{"formula": "MnCoNi2", "sg": "Pmmm", "case": "-1.6% biaxial strain in the (001) plane", "xc": "MEAM (force field)", "remark": "not the ground state", "volume [Å³ per atom]": 11.1}
{"formula": "B1 barium monosulfide", "xc": "WC", "calculated smallest direct gap [eV]": 2.304, "lab value": "smallest direct gap = 3.94 eV (NaCl type, single crystal, 2 K, direct gap at X point)"}
{"formula": "trigonal VWN2", "sg": "P-3m1, trigonal", "xc": "DFT-PBEsol", "volume [Å³ per atom]": 9.2}
{"formula": "Al5PAs4", "sg": "I-4", "case": "-1.5% biaxial strain in the (001) plane", "xc": "DFT-PBE", "lowest optical phonon at the zone centre (negative if imaginary) [cm⁻¹]": 114.5}
{"formula": "Mg2SSe", "sg": "P-4m2", "xc": "GW (G₀W₀@PBEsol)", "calculated band gap [eV]": 4.19}
{"formula": "orthorhombic AlPN2", "sg": "Pmma, orthorhombic", "xc": "DFT (LDA)", "density of states within about 0.2 eV of the Fermi level [states/eV per atom]": 0.252}
{"formula": "monoclinic ScBAl2N4", "sg": "Pm, monoclinic", "xc": "DFT-PBE", "volume [Å³ per atom]": 10.4}
{"formula": "Cd2AsI", "sg": "R-3m", "xc": "MACE-MPA-0 (machine-learned potential)", "formation energy [eV per atom]": -0.26}